Computed values

We ran r2SCAN+SOC on chalcopyrite CdSiSb2 (remark: The undoped crystal's own electrons and holes change the coefficient by 10 μV/K or more up to 10¹⁹ per cm³ at 900 K, and the second set's often at heavier doping and lower temperature too. Those values hang on the gap, and on giving electrons and holes the same relaxation time. r2SCAN usually makes a gap too narrow. HSE06 gives these bands a gap of 0.84 eV) and found that its intrinsic a-axis conductivity normalised by the relaxation time τ at 300 K is 2.3e-05 ×10¹⁸ per Ω m s, its intrinsic a-axis conductivity normalised by the relaxation time τ at 600 K is 0.011 ×10¹⁸ per Ω m s, its intrinsic a-axis conductivity normalised by the relaxation time τ at 900 K is 0.15 ×10¹⁸ per Ω m s, its intrinsic σ/τ along c at 300 K is 3.4e-05 ×10¹⁸ per Ω m s, its intrinsic σ/τ along c at 600 K is 0.014 ×10¹⁸ per Ω m s and its intrinsic σ/τ along c at 900 K is 0.17 ×10¹⁸ per Ω m s.
When Sr4Ir6O19 [I23] is calculated with DFT (r2SCAN) (remark: may be too low, without LO-TO splitting), the maximum phonon wavenumber is 723 cm⁻¹.
When electrons as charge carriers in La2O(CN2)2 [C2/c] is calculated with r2SCAN+SOC, the maximum power factor divided by relaxation time at 300 K is 11 ×10¹⁰ W/(m K² s), the maximum power factor divided by relaxation time at 600 K is 21 ×10¹⁰ W/(m K² s) and the maximum power factor divided by relaxation time at 900 K is 24 ×10¹⁰ W/(m K² s).
When electrons as charge carriers in BaSrTa2O7 [Immm] is calculated with r2SCAN+SOC, the S at carrier concentration 1e+18 cm⁻³ and T = 600 K is -566 uV/K, the S at carrier concentration 1e+19 cm⁻³ and T = 600 K is -369 uV/K, the S at carrier concentration 1e+20 cm⁻³ and T = 600 K is -181 uV/K and the S at carrier concentration 1e+21 cm⁻³ and T = 600 K is -42 uV/K.